vdW-DF2 run on SbB7N8 in No. 38 (remark: doubtful) finished: average DOS within approximately ±0.4 eV of the Fermi level = 0.144 states/eV per atom